DFT results

[r²SCAN] non-crystalline InGaZnO4, O atom (bonded to 2 In, 1 Ga and 1 Zn at 1.98 to 2.15 Å), defect-free, quenched sample 1 (remark: such values missed their lab check; a learned potential made the glass): ¹⁷O C_Q = 1.77 MHz, quadrupole asymmetry parameter η = 0.17
[r²SCAN] amorphous In-Ga-Zn oxide (In:Ga:Zn = 4:1:1), O atom (bonded to 2 In, 1 Ga and 1 Zn at 1.91 to 2.15 Å), defect-free, quenched sample 2 (remark: such values missed their lab check; a learned potential made the glass): ¹⁷O C_Q = 3.14 MHz, quadrupole asymmetry parameter η = 0.61